DFT results

Crystal & Functional & Remark & Reaction energy relative to isolated adsorbed species, without coadsorbate interactions [eV] \\
\hline
CH3(a) → CH2(a) + H(a) on the Mo(321) facet & rev-vdW-DF2 & not checked against measurements & -0.08 \\
H2O(a) + O(a) → 2 OH(a) step at the ruthenium (10-11) surface & optB88-vdW//rev-vdW-DF2 & not checked against measurements & -0.21 \\